When Li3Ni(CO3)(PO4) in P21/m is calculated with r²SCAN+U shifted to the HSE06 gap, the refractive index at 589 nm (along b) is 1.60, the refractive index at 589 nm (at 23° from a) is 1.66 and the refractive index at 589 nm (at 17° from c) is 1.70.
We ran DFT-r2SCAN on orthorhombic SrLaGa3 in No. 63 and found that its electrons per atom (filled shells, Ga 4p) is 2.4 and its band centre from the Fermi level (filled shells, Ga 4p) is -1.90 eV.
When monoclinic SrCoSbO5 in No. 15 is calculated with r²SCAN+U (remark: elastically unstable), the density is 5.39 g/cm³.
When cubic AgZnF3 in No. 221 is calculated with DFT-r2SCAN, the formation energy is -2.0 eV per atom.
We ran r²SCAN+U on triclinic Ca2CrWO6 in No. 2 and found that its energy above hull is 42 meV/atom and its density is 5.98 g/cm³.
When tetragonal Fe2Zn in No. 141 is calculated with DFT-r2SCAN, the states at the Fermi level is 0.42 per eV per atom.
When Tl2Ca3Cl8 in C2/m is calculated with r²SCAN+rVV10, the electrons per atom (filled shells, Tl 6s) is 2.0, the band centre from the valence band top (filled shells, Tl 6s) is -2.61 eV, the electrons per atom (filled shells, Tl 6p) is 0.7, the electrons per atom (filled shells, Cl 3p) is 5.7 and the band centre from the valence band top (filled shells, Cl 3p) is -1.66 eV.
When monoclinic Cs3ThI7 in No. 8 is calculated with r²SCAN+rVV10, the nearest neighbours (Th–I) is 3.09 Å and the nearest neighbours (Cs–I) is 3.68 Å.
We ran DFT-r2SCAN on triclinic Sr2MoO5 in No. 1 and found that its mean Bader charge (Sr) is 1.62 e, its mean Bader charge (Mo) is 2.74 e and its mean Bader charge (O) is -1.20 e.
When orthorhombic AcCuTh2N4 in No. 63 is calculated with DFT-r2SCAN, the electron effective mass is 1.30 electron masses.
We ran DFT-r2SCAN on cubic V6PdPt in No. 200 (remark: metallic, and in good metals electrons carry most of the heat) and found that its bulk over shear modulus is 1.93, its longitudinal sound speed is 6.02 km/s, its transverse sound speed is 3.33 km/s, its mean sound speed is 3.71 km/s, its Debye temperature is 461 K and its minimum lattice thermal conductivity is 1.2 W/(m K).
We ran r²SCAN+rVV10 on rhombohedral LiSrTeI in No. 166 and found that its distance to the next valence band is 0.00 eV.
We ran r²SCAN+rVV10 on hexagonal Ca3AuSn3Bi2 in No. 189 and found that its volume is 28 Å³ per atom.
We ran r²SCAN + spin-orbit coupling on In2WO6 in P2/c and found that its valence spin splitting is 0.00 meV, its valence spin splitting coefficient α is 0.00 eV Å, its conduction spin splitting is 0.00 meV and its conduction spin splitting coefficient α is 0.00 eV Å.
When La3AlTiS7 in P63 is calculated with DFT-r2SCAN, the shear modulus is 30.1 GPa, the Young's modulus is 77.3 GPa, the Poisson ratio is 0.28, the density is 4.27 g/cm³, the hydrostatic bulk modulus is 59.2 GPa and the universal anisotropy index is 0.20.
When orthorhombic Zr2Cu5Zn5 in No. 47 is calculated with DFT-r2SCAN (remark: metallic, and in good metals electrons carry most of the heat), the bulk over shear modulus is 1.97, the longitudinal sound speed is 5.33 km/s, the transverse sound speed is 2.93 km/s, the mean sound speed is 3.27 km/s, the Debye temperature is 401 K and the minimum lattice thermal conductivity is 1.1 W/(m K).
When Sr3Ag2Ga9 in Immm is calculated with DFT-r2SCAN, the colour CIELAB (L*) is 83, the colour CIELAB (a*) is -1, the colour CIELAB (b*) is -1 and the colour CIELAB (C*) is 1.
We ran DFT-r2SCAN on the Mössbauer signal from 99Ru nuclei in orthorhombic MoRu6Al5 in No. 71 and found that its mean isomer shift against Ru metal is -0.34 mm/s.
When tetragonal Sn5Te4Se in No. 139 is calculated with r²SCAN+rVV10, the mean Bader charge (Sn) is 0.73 e, the mean Bader charge (Te) is -0.68 e and the mean Bader charge (Se) is -0.91 e.
When Cs7Au5O2 in Immm is calculated with DFT-r2SCAN, the field gradient Vzz (O) is 10.6 ×10²¹ V/m², the field gradient's asymmetry (O) is 0.06, the quadrupole coupling size (O) is 6.58 MHz and the highest NQR line (O) is 1.97 MHz.
When MgPdP in P-62m is calculated with DFT-r2SCAN, the states at the Fermi level per eV per atom of its element (Pd 4d) is 0.64 and the states at the Fermi level per eV per atom of its element (P 3p) is 0.71.
When monoclinic Y6N3SeS2 in No. 12 is calculated with DFT-r2SCAN, the permittivity at 633 nm (ε1) is -2.0 and the permittivity at 633 nm (ε2) is 4.5.
We ran r²SCAN+U on VW4O12 in Fmmm and found that its elastic constant (C44) is 162 GPa, its elastic constant (C55) is 83.9 GPa and its elastic constant (C66) is 80.3 GPa.
When rhombohedral In2O3 in No. 148 is calculated with DFT-r2SCAN, the nearest neighbours (In–O) is 2.11 Å.